Relaxed structures from a DFT study of gaseous MgCp2(OH2); name: aquabis(cyclopentadienyl)magnesium

They can include metastable forms and fragments. An ion may have rearranged or come apart. Learned potentials proposed many of the starting structures.

The neutral form of MgCp2(OH2) (10 C, 12 H, 1 Mg and 1 O atoms, singlet), relaxed in ωB97X-D3(BJ):
24
pbc="F F F"
Mg -0.036 -0.14 -0.09
C -1.387 0.595 -1.989
C -0.097 1.166 -2.139
C 0.126 2.04 -1.04
C -1.027 2.008 -0.217
C -1.956 1.102 -0.793
H -1.871 -0.103 -2.675
H 0.592 1.004 -2.972
H 1.019 2.644 -0.871
H -1.17 2.571 0.706
H -2.948 0.868 -0.404
C 1.809 -0.27 1.463
C 0.71 0.365 2.097
C -0.34 -0.582 2.213
C 0.117 -1.812 1.667
C 1.447 -1.62 1.214
H 2.775 0.188 1.245
H 0.675 1.404 2.424
H -1.318 -0.404 2.661
H -0.45 -2.744 1.63
H 2.1 -2.383 0.783
O 0.155 -1.819 -1.403
H 0.228 -1.63 -2.347
H 0.847 -2.448 -1.162

The cation of MgCp2(OH2) (10 C, 12 H, 1 Mg and 1 O atoms, charge +1, doublet), relaxed in ωB97X-D3(BJ):
24
pbc="F F F"
Mg 0.204 -0.335 0.127
C 2.505 -0.002 0.3
C 1.854 0.943 1.141
C 1.087 1.803 0.312
C 1.251 1.374 -1.043
C 2.118 0.251 -1.046
H 3.223 -0.758 0.626
H 1.978 1.036 2.221
H 0.525 2.676 0.646
H 0.836 1.862 -1.926
H 2.477 -0.279 -1.929
C -2.034 -1.204 -0.637
C -1.78 -0.093 -1.414
C -1.81 1.062 -0.543
C -2.034 0.605 0.812
C -2.194 -0.764 0.767
H -2.141 -2.23 -0.994
H -1.64 -0.068 -2.495
H -1.743 2.103 -0.862
H -2.117 1.246 1.69
H -2.441 -1.412 1.61
O 0.509 -2.263 0.76
H -0.056 -3.029 0.928
H 1.423 -2.524 0.952

The anion of MgCp2(OH2) (10 C, 12 H, 1 Mg and 1 O atoms, charge -1, doublet), relaxed in ωB97X-D3(BJ):
24
pbc="F F F"
Mg 0.092 -0.298 0.063
C -1.268 0.938 -2.435
C 0.027 1.436 -2.165
C 0.069 1.848 -0.808
C -1.225 1.587 -0.235
C -2.037 1.022 -1.252
H -1.606 0.523 -3.388
H 0.859 1.482 -2.872
H 0.897 2.361 -0.313
H -1.549 1.87 0.769
H -3.073 0.696 -1.133
C 1.993 -0.23 1.51
C 0.93 0.383 2.221
C -0.078 -0.593 2.432
C 0.369 -1.816 1.862
C 1.648 -1.592 1.291
H 2.917 0.255 1.188
H 0.88 1.432 2.521
H -1.03 -0.434 2.943
H -0.179 -2.76 1.852
H 2.256 -2.333 0.77
O -0.346 -1.729 -1.275
H -0.656 -1.46 -2.158
H 0.109 -2.589 -1.388

The neutral form of MgCp(OH2) (5 C, 7 H, 1 Mg and 1 O atoms, doublet), relaxed in ωB97X-D3(BJ):
14
pbc="F F F"
Mg 1.101 -0.638 0.334
C 0.834 1.629 -0.327
C 0.265 0.813 -1.344
C -0.857 0.142 -0.789
C -0.97 0.526 0.572
C 0.075 1.448 0.856
H 1.703 2.279 -0.439
H 0.607 0.745 -2.378
H -1.52 -0.539 -1.326
H -1.748 0.209 1.27
H 0.25 1.944 1.812
O 0.219 -2.612 0.318
H -0.706 -2.715 0.591
H 0.745 -3.23 0.849

The cation of MgCp(OH2) (5 C, 7 H, 1 Mg and 1 O atoms, charge +1, singlet), relaxed in ωB97X-D3(BJ):
14
pbc="F F F"
Mg 0.327 -0.774 0.134
C 0.72 1.41 -0.138
C 0.032 0.924 -1.291
C -1.249 0.451 -0.875
C -1.353 0.645 0.537
C -0.137 1.239 0.992
H 1.701 1.888 -0.131
H 0.396 0.965 -2.32
H -2.034 0.068 -1.528
H -2.232 0.437 1.149
H 0.076 1.563 2.012
O 1.101 -2.587 0.429
H 0.629 -3.377 0.739
H 2.024 -2.854 0.29

The anion of MgCp(OH2) (5 C, 7 H, 1 Mg and 1 O atoms, charge -1, singlet), relaxed in ωB97X-D3(BJ):
14
pbc="F F F"
Mg 1.711 -0.342 1.113
C 0.646 1.86 -0.297
C 0.691 0.841 -1.287
C -0.321 -0.109 -0.985
C -0.99 0.321 0.194
C -0.391 1.536 0.62
H 1.292 2.741 -0.252
H 1.377 0.8 -2.137
H -0.555 -0.999 -1.577
H -1.832 -0.18 0.681
H -0.683 2.123 1.495
O -0.561 -3.191 0.785
H 0.289 -3.093 1.241
H -0.673 -2.306 0.405
